DFT results

1. MnFe₂Ni₃ (010) surface (space group Amm2), d_slab = 3.4 Å: HSE theoretical band gap 0.00 eV
2. Fe₅CoNi₄, (110) slab, thickness ≈ 8 Å, indexed as {310} in the underlying tetragonal cell: HSE theoretical band gap 0.00 eV
3. HfZrC (space group P3m1), (11-20) surface, 4.9 Å film: v2-sregTM theoretical band gap 0.00 eV
4. Ti2MoPd (space group Fm-3m), (110) surface, 4.4 Å film: HSE theoretical band gap 0.00 eV
5. Hg₅S₃Se₂ (space group C2): GGA-PBEsol theoretical band gap 0.00 eV
6. UHg₂ (101̄0) surface (space group P6/mmm), d_slab = 8.8 Å: HSE theoretical band gap 0.00 eV
7. La₂Zr₂O₅Te₂ (101) surface (space group I4/mmm), d_slab = 4.1 Å: HSE theoretical band gap 1.44 eV
8. zinc silicate (space group I4̄2m): SCAN theoretical band gap 3.13 eV; vs lab value: Zn2SiO4 (willemite, R-3): band gap = 5.4 eV
9. Zr4ZnGaC2 (space group P-6m2), (11-20) surface, 4.9 Å film: HSE theoretical band gap 0.00 eV
10. Na₂Li₂PbSb₂ (space group R3̄m): HISS+SOC theoretical band gap 0.71 eV
11. Ag5Al (space group P-3m1): SCAN+rVV10 theoretical band gap 0.00 eV
12. ZrTeHI (space group R3m), sheet, 1 layer: r²SCAN theoretical band gap 1.85 eV